DFT results

At the r2SCAN+rVV10//rev-vdW-DF2 level, CH3OH* → CH3O* + H* on Ir(111) precovered with 9.7 O/nm² (in-plane cell area 1.03 nm²) (remark: the same calculation in rev-vdW-DF2 missed its lab check on clean surfaces' barriers; the barrier may be too high, as the path starts above the reactants' lowest state; the layer rearranges into a higher form than its reference, and a lower one may exist; the search may have missed a lower arrangement of the layer) shows a TS energy vs. gas-phase reactant of 0.61 eV and a ΔETS relative to the clean surface (gas-phase reference for both) of 0.74 eV.

At the r2SCAN+rVV10 level, the reaction Si-C + HBr → Si-Br + H-C of one molecule with one Si-C bond in H-free amorphous silicon oxycarbide with 9 at.% C (Si42C10O64 model) (at one 1.85 Å bond picked as typical, with the attacked Si bonded to 3 O and 1 C, and the leaving C to 4 Si at angles of 106°, 114° and 122° to the bond, with the molecule beside it, before it reacts) (remark: the glass is a bond-switching model) shows an interatomic distance from the attacked Si center to the leaving-group C of 1.84 Å, an internuclear distance r between the attacked silicon and the bromine of the attacking molecule of 4.27 Å, a Br(molecule)–H(transferred) distance of 1.43 Å and a d(C_leaving–H_transferred) of 4.80 Å.

According to rev-vdW-DF2, an ordered monolayer of the aminosilane C10H16F9NSi (O-H* + R-SiMe2(NMe2) → O-SiMe2R* + HNMe2, R = 1H,1H,2H,2H-perfluorohexyl) on 4H-SiC(0001) with one OH on every top-layer Si atom (1-molecule cell, 2.44 molecules/nm²) (remark: on the hexagonally stacked one of this polytype's two terraces) has a number of gauche dihedrals in the tail chains of 0 per cell, a mean count of surface attachment bonds of 1 per molecule and a Si–O adsorption bond length (Si of the molecule, O of the surface) of 1.68 Å.

At the hybrid DFT (HSE06) level, Hf-site Mn in hafnon (hafnium silicate) (charge -1, spin 2, about C2v symmetry, nucleus: Hf with 8 O at 2.01 to 2.28 Å, 3.64 Å from the atom with the most spin, mean of 2 alike) (remark: hardly checked against measurements for such a metal; the isotropic part lacks core polarization) shows a ¹⁷⁷Hf isotropic hyperfine parameter a_iso of 0.62 MHz and an axial part (A∥ − A_iso)/2 of the ¹⁷⁷Hf hyperfine tensor of 0.12 MHz.